MACE-MPA-0 (machine-learned potential) run on Li2PbSnO4 (space group P-6m2) finished: G_Hill = 18.46 GPa, aggregate Young's modulus Y (VRH) = 51.18 GPa, elastic stiffness coefficient c11 = 97.18 GPa, elastic stiffness coefficient c12 = 90.74 GPa, elastic stiffness coefficient c13 = 30.13 GPa, elastic stiffness coefficient c33 = 178.8 GPa
DFT-PBEsol run on CoV3TiZr (space group #160) finished: formation energy per atom = -0.16 eV/atom
DFT-PBEsol run on VTiO4 (space group #31) finished: crystallographic density Dx = 4.146 g/cm³, average nearest-neighbour interatomic distance = 1.858 Å, a-axis lattice constant = 2.885 Å, unit-cell parameter b = 9.319 Å, unit cell dimension c = 4.851 Å, Ti-site bond length averaged over the 6 nearest neighbours = 1.954 Å
rVV10 run on C10H8ClP3 (space group #2) finished: harmonic average of the effective mass of holes over crystal directions = 1.848 m₀
DFT (r2SCAN) run on BiAuO2 (space group #194) finished: a-axis lattice constant = 3.736 Å, unit cell dimension c = 12.22 Å, crystallographic density Dx = 9.845 g/cm³, average nearest-neighbour interatomic distance = 2.110 Å
DFT-PBEsol run on Mo2MgCaN6 (space group #1), -1% biaxial strain in the (010) plane (remark: doubtful: it relaxed to a cell whose proportions differ from the given one's by over 8%) finished: calculated Eg = 0.27 eV
rVV10 run on CH6N4O4 (space group #14), at 2 GPa (remark: doubtful) finished: electron band mass = 4.51 m₀
DFT (r2SCAN) run on Ca2UP2O10 (space group C2/m) finished: crystallographic density Dx = 4.649 g/cm³, average nearest-neighbour interatomic distance = 1.686 Å, a-axis lattice constant = 11.72 Å, unit-cell parameter b = 5.512 Å, unit cell dimension c = 6.315 Å, β (conventional cell) = 108.9 degrees
DFT (r2SCAN) run on Bi2GeO5 (space group #36), -3.6% uniaxial strain along [010] finished: calculated Eg = 3.12 eV [expt.: Bi2GeO5 (orthorhombic, Cmc21): optical gap = 3.35 eV (powder, nanostructure, from absorption edge near 370 nm, nanosheet microflowers, UV-vis diffuse reflectance)]
vdW-DF run on SnReF6 (space group R-3) finished: harmonic average of the effective mass of holes over crystal directions = 2.641 m₀, maximum local spin moment = 2.220 Bohr magnetons
DFT (r2SCAN) run on Pb7S5SeTe (space group #160) (remark: doubtful) finished: electron band mass = 0.18 m₀
DFT (r2SCAN) run on Al10WTi (space group #149) (remark: doubtful) finished: mean atomic volume = 15.5 Å^3/atom